crystal; symmetry; theory; modulus of rigidity (G) [GPa]; elastic modulus (E) [GPa]; experiment
Y16CuRu15O48; P-1, no. 2; r²SCAN; 68; 184; -
Sm2Sn2O7 (samarium stannate); Fd-3m, no. 227; r²SCAN; 99; 251; -
MgRuO4; Cmcm, no. 63; r²SCAN; 35; 87; -
Fe3Ni8; C2/m; r²SCAN; 96; 249; -
Au7Zn; Fm-3m, no. 225; r2SCAN+rVV10; 18; 53; -
TiBe12 (titanium beryllide); I4/mmm, no. 139; r²SCAN; 145; 317; shear modulus 128 GPa (D2b), Young's modulus 282 GPa (D2b)
CsCl-type LiPd; Pm-3m, no. 221; r²SCAN; 32; 85; -
m = 4 monophosphate tungsten bronze W2O4(PO4); -; r²SCAN; 81; 194; -
CaNi2Si2; I4/mmm, no. 139; r²SCAN; 63; 159; -
AgMg3Al4(HPO4)4(PO4)4·8H2O; P1, no. 1; r²SCAN; 26; 64; -
NaLi2MnO4; Pmn21; r2SCAN+U; 28; 73; -
Ru4AlGe3; P4/mmm, no. 123; r²SCAN; 62; 170; -